Simulation summary

crystal	space group	theory	remark	energy relative to the composition-weighted average of In2SSe2 and Ga2SSe2 in their I41md forms [meV/atom]
InGaSSe2	Cc, monoclinic	HISS	doubtful: it includes the strain energy of another functional's geometry	-2.793